Calculated properties

| Crystal | System | Theory | Remark | Ea for diffusion [eV] |
|---|---|---|---|---|
| an extra O atom in amorphous Mo36Si18N46 | mean over cells, without zero-point energy | PBEsol on rescaled r2SCAN geometries | not checked against measurements; the glass itself settled at a saddle, which makes this unsure; a most stable site has a host atom moved to another place, and a lower one may have been missed; for H in metallic glasses such barriers are mostly above the measured ones; a learned potential made the glass | 2.99 |
| additional S atom in a-Ti35Si22N43 | avg. over cells, w/o ZPE | RPBE on rescaled r2SCAN geometries | not checked against measurements; a site's energy may be too low, if the glass itself settled; a most stable site has a host atom moved to another place, and a lower one may have been missed; the glass itself settled at a site, which makes this unsure; the glass itself settled at a saddle, which makes this unsure; for H in metallic glasses such barriers are mostly above the measured ones; a learned potential made the glass | 3.21 |
| additional B atom in a-TaN | in one cell, at the highest saddle of the easiest endless path, with nearby atoms N 2.02, N 2.09, Ta 2.14, Ta 2.20, Ta 2.21, Ta 2.36, Ta 2.43 Å away, without zero-point energy | r2SCAN | not checked against measurements; a most stable site has a host atom moved to another place, and a lower one may have been missed; for H in metallic glasses such barriers are mostly above the measured ones; a learned potential made the glass | 2.90 |
| an extra N atom in amorphous Ta50Si20N30 | mean over cells, without zero-point energy | PBEsol on rescaled r2SCAN geometries | not checked against measurements; the glass itself settled at a site, which makes this unsure; exchange with the host's own atoms wasn't searched, and may be easier; for H in metallic glasses such barriers are mostly above the measured ones; a learned potential made the glass | 2.19 |
| additional O atom in a-TaB2 | avg. over cells, w/o ZPE | r2SCAN | not checked against measurements; a saddle's energy may be too low, if the glass itself settled; a most stable site has a host atom moved to another place, and a lower one may have been missed; one hop may have a higher saddle; an unconverged hop may be higher; for H in metallic glasses such barriers are mostly above the measured ones; a learned potential made the glass | 3.10 |
| additional S atom in a-TaN | avg. over cells, w/o ZPE | PBEsol on rescaled r2SCAN geometries | not checked against measurements; the glass itself settled at a site, which makes this unsure; the glass itself settled at a saddle, which makes this unsure; a most stable site has a host atom moved to another place, and a lower one may have been missed; one hop may have a higher saddle; leaves out a cell with no converged saddle; for H in metallic glasses such barriers are mostly above the measured ones; a learned potential made the glass | 4.48 |
| additional Br atom in a-Ti37Al27C36 | in one cell, at the highest saddle of the easiest endless path, with nearby atoms Ti 2.43, Al 2.45, Al 2.52, Ti 2.77 Å away, without zero-point energy | PBEsol on rescaled r2SCAN geometries | not checked against measurements; the glass itself settled at a site, which makes this unsure; a most stable site has a host atom moved to another place, and a lower one may have been missed; the chain of hops may not join up in DFT; for H in metallic glasses such barriers are mostly above the measured ones; a learned potential made the glass | 3.15 |
| an extra O atom in amorphous Cu50Zr50 | mean over cells, without zero-point energy | r2SCAN | not checked against measurements; a site's energy may be too low, if the glass itself settled; a most stable site has a host atom moved to another place, and a lower one may have been missed; for H in metallic glasses such barriers are mostly above the measured ones; a learned potential made the glass | 1.88 |
| an extra B atom in amorphous WSi2 | in one cell, at the highest saddle of the easiest endless path, with nearby atoms Si 1.96, Si 2.03, W 2.16, W 2.28, W 2.50 Å away, without zero-point energy | PBEsol on rescaled r2SCAN geometries | not checked against measurements; the glass itself settled at a site, which makes this unsure; for H in metallic glasses such barriers are mostly above the measured ones; a learned potential made the glass | 1.59 |
| additional Br atom in a-TiSi | in one cell, at the highest saddle of the easiest endless path, with nearby atoms Ti 2.42, Ti 2.52, Ti 2.55, Si 2.56, Ti 2.56, Si 2.77, Ti 2.77 Å away, without zero-point energy | RPBE on rescaled r2SCAN geometries | not checked against measurements; a site's energy may be too low, if the glass itself settled; a most stable site has a host atom moved to another place, and a lower one may have been missed; an unconverged hop may be higher; the chain of hops may not join up in DFT; for H in metallic glasses such barriers are mostly above the measured ones; a learned potential made the glass | 2.54 |
| additional C atom in a-Ti42Si8N50 | one amorphous cell, bottleneck saddle of the minimum-barrier percolation path, N 1.33 Å, Ti 2.09 Å, Ti 2.15 Å, Ti 2.22 Å nearby, zero-point energy excluded | r2SCAN | not checked against measurements; a most stable site has a host atom moved to another place, and a lower one may have been missed; for H in metallic glasses such barriers are mostly above the measured ones; a learned potential made the glass | 3.30 |
| additional O atom in a-Ru80P20 | in one cell, highest saddle point of the easiest endless diffusion path, with Ru neighbours at 1.95, 2.00, 2.03 and 2.06 Å, ZPE neglected | RPBE on rescaled r2SCAN geometries | not checked against measurements; a most stable site has a host atom moved to another place, and a lower one may have been missed; for H in metallic glasses such barriers are mostly above the measured ones; a learned potential made the glass | 1.41 |